Simulation summary

Zn2In3 intermetallic [P63/mmc], neutral Zn monovacancy (VZn), in the zinc-rich limit, using a cell of 30 atoms / GGA-PBEsol (remark: doubtful) / defect formation enthalpy ΔHf 0.34 eV
Sn7Ge9 (tin germanide) [P1], neutral Sn monovacancy (VSn) (site 6 of 7), in the tin-rich limit, using a cell of 32 atoms / optB86b-vdW (remark: doubtful: it includes the strain energy of another functional's geometry) / defect formation enthalpy ΔHf 0.93 eV